{"formula": "ordered CsK0.5Rb0.5Se3", "sg": "Cm", "xc": "LDA", "calculated smallest valence-to-conduction band gap at the same k-point [eV]": 0.831}
{"formula": "Hg2Cd4S3Se3", "sg": "P3m1", "case": "at 1 GPa", "xc": "HSE06", "calculated smallest valence-to-conduction band gap at the same k-point [eV]": 1.005}
{"formula": "TiSHCl", "sg": "R3m", "case": "+0.8% biaxial strain in the (0001) plane", "xc": "HSE06+D3", "calculated smallest valence-to-conduction band gap at the same k-point [eV]": 2.276, "hole effective mass (harmonic mean over directions) [m0]": 0.959, "strain energy [meV per atom]": 1.147, "average in-plane stress (tensile positive) [GPa]": 1.924}
{"formula": "Sb3Cl14Br", "sg": "I4/m", "xc": "r²SCAN+rVV10", "calculated smallest valence-to-conduction band gap at the same k-point [eV]": 0.987}
{"formula": "β-arsenic(III) telluride", "case": "+2.25% biaxial strain in the (0001) plane, other dimensions held", "experiment": "unstrained As2Te3 (monoclinic, C2/m): band gap = 1.0 eV (0 K)", "xc": "TASK", "calculated smallest valence-to-conduction band gap at the same k-point [eV]": 0.344}
{"formula": "CsMg4SbAs2", "sg": "P4/mmm", "xc": "mBEEF", "calculated smallest valence-to-conduction band gap at the same k-point [eV]": 1.622}
{"formula": "AuAsO4", "sg": "C2/c", "xc": "HSE06", "calculated smallest valence-to-conduction band gap at the same k-point [eV]": 3.794}
{"formula": "ordered In0.125Ga0.875Se0.875S0.125", "sg": "P3m1", "xc": "HSE06@PBE", "calculated smallest valence-to-conduction band gap at the same k-point [eV]": 1.613}
{"formula": "ullmannite-type IrBiS", "case": "-2.4% uniaxial strain along [001]", "xc": "DD-r²SCANH", "calculated smallest valence-to-conduction band gap at the same k-point [eV]": 1.560}
{"formula": "Pb5SiO8", "sg": "P-1", "xc": "r²SCAN+rVV10", "calculated smallest valence-to-conduction band gap at the same k-point [eV]": 2.664}
{"formula": "Ca3PClBr2", "sg": "P4/mmm", "xc": "HSE06", "calculated smallest valence-to-conduction band gap at the same k-point [eV]": 2.612, "hole effective mass (harmonic mean over directions) [m0]": 0.455}
{"formula": "C7F5N", "sg": "Pc", "xc": "evGW0@r²SCAN", "calculated smallest valence-to-conduction band gap at the same k-point [eV]": 7.241}
{"formula": "PbGe2Cl6", "sg": "C2/m", "case": "-1% uniaxial strain along [100]", "xc": "LDA", "calculated smallest valence-to-conduction band gap at the same k-point [eV]": 2.490}
{"formula": "BaS", "sg": "P63/mmc", "case": "+2.25% shear strain between [0001] and [11-20]", "experiment": "unstrained BaS (NaCl structure, Fm-3m): smallest direct gap = 3.94 eV (2 K, at X)", "xc": "HSE06", "calculated smallest valence-to-conduction band gap at the same k-point [eV]": 3.161, "strain energy [meV per atom]": 1.197, "shearing stress [GPa]": 0.527}
{"formula": "Bi2SSe2", "sg": "C2/m", "case": "at 0.5 GPa", "xc": "GW (G₀W₀@HSE06)", "calculated smallest valence-to-conduction band gap at the same k-point [eV]": 1.589}
{"formula": "AlTaN2O", "sg": "P4mm", "case": "at 10 GPa", "xc": "HSE12s+SOC", "calculated smallest valence-to-conduction band gap at the same k-point [eV]": 2.334, "hole effective mass (harmonic mean over directions) [m0]": 0.613, "G_H [GPa]": 57.34, "polycrystalline Young's modulus (Hill) [GPa]": 149.8, "elastic tensor component C11 [GPa]": 323.5, "elastic tensor component C12 [GPa]": 117.8}